Computed values

[TASK] interstitial-type O defect near the interface of an orthorhombic Hf0.5Zr0.5O2(100) layer on non-crystalline SiO2, 0.4 Å into the orthorhombic Hf0.5Zr0.5O2 from interface 2, bonded to 1 Hf + 1 Si + 1 Zr at charge +2, bonded to 1 Hf + 1 Si + 1 Zr at charge -2 (remark: one site in one model; the defect moves or rebonds away from this site; the same calculation in HSE06 missed its lab check): position of the +1/0 level above the valence-band top of orthorhombic Hf0.5Zr0.5O2 = 0.97 eV, position of the 0/-2 level above the valence-band top of orthorhombic Hf0.5Zr0.5O2 = 1.69 eV
[HISS] oxygen vacancy with an added fluorine atom near the interface of orthorhombic Hf0.5Zr0.5O2(100) deposited on amorphous Al2O3, 0.0 Å into the amorphous Al2O3 from interface 1 (remark: one site in one model; a metastable level in HSE06; the glass itself may hold the carrier; the same calculation in HSE06 missed its lab check): position of the +1/0 level above the valence-band top of orthorhombic Hf0.5Zr0.5O2 = 6.05 eV, position of the 0/-1 level above the valence-band top of orthorhombic Hf0.5Zr0.5O2 = 5.98 eV